First-principles data

1. O vacancy occupied by two H in amorphous InGaZnO4, site-averaged: DD-PBE0 (remark: a learned potential made the glass; not checked against measurements) reaction energy per H of filling the vacancy from H2 gas (negative if favourable) (charge 0 when empty and 0 when filled, Fermi level at the conduction band minimum) 0.16 eV, reaction energy per H of filling the vacancy from H2 gas (negative if favourable) (charge +2 when empty and 0 when filled, Fermi level at the conduction band minimum) -0.35 eV